Computed values

Compound	Case	Functional	Remark	log10 of the net turnover frequency in s⁻¹ at 150 °C, neglecting competing reactions	log10 of the net turnover frequency in s⁻¹ at 250 °C, neglecting competing reactions	log10 of the net turnover frequency in s⁻¹ at 350 °C, neglecting competing reactions	log10 of the net turnover frequency in s⁻¹ at 450 °C, neglecting competing reactions
amorphous SiO2 surface with an OH density of 4.1 nm⁻²	reaction OH* + MeSH → SMe* + H2O (MeSH = methanethiol), at a gas pressure of 10 Pa, in a 1.45 nm² simulation cell	transition-state theory on HSE06-D3(BJ)//r2SCAN+rVV10	r2SCAN+rVV10 missed its lab check on sticking probabilities; one patch of a glass that a learned potential made; the adsorbed and transition states count from slightly different forms of the surface; the reference surface relaxed to a lower form; the slab has a lower form	-13.6	-11.1	-9.4	-8.1